DFT results

At the B3LYP-D4/C-PCM with no outer waters level, aqueous [Ga(H2PO4)2(H2O)4]⁺ (octahedral, singlet, ligand bound by 2 phosphoryl O, protonated at phosphoryl O ×4; ligand, in any protonation state: phosphate) shows a bond length from Ga to the ligand's phosphoryl O of 1.941 Å, a min. Ga–water bond length of 2.016 Å and a longest Ga–O(aqua) distance of 2.044 Å.